Calculated properties

At the r2SCAN meta-GGA level, orthorhombic Bi2Ga2Al2O9 [Pbam, no. 55] shows an effective electron mass in the c direction of 0.49 m_e, an electron effective mass along a of 0.50 m_e and an electron effective mass m_e* along the b direction of 1.3 m_e.